First-principles data

| Compound | Space group | Functional | Result |
|---|---|---|---|
| Rb2K2RuO4 | C2/m | r²SCAN | nearest neighbours (Ru–O) 1.89 Å; nearest neighbours (K–O) 2.72 Å; nearest neighbours (Rb–O) 2.78 Å |
| NpSc$_3$Na$_4$Se$_8$ | R-3m | r²SCAN | electrons per atom (filled shells, Sc 3d) 1.6; electrons per atom (filled shells, Np 6d) 2.1; electrons per atom (filled shells, Np 5f) 4.2; band centre from the valence band top (filled shells, Np 5f) -0.42 eV; electrons per atom (filled shells, Se 4p) 4.9; band centre from the valence band top (filled shells, Se 4p) -2.99 eV |